Computed values

LDA gives In1 N1 Ti3 (Pmmm) (on the lattice of Zr3InN) a density of electronic states g(E) within roughly 0.2 eV on either side of the Fermi level of 0.888 states/eV per atom.

HISS predicts that Ag1 Cu1 (Pm-3m) has a density of electronic states g(E) within roughly 0.2 eV on either side of the Fermi level of 0.240 states/eV per atom and a mean Fermi speed of 12.79 10⁵ m/s.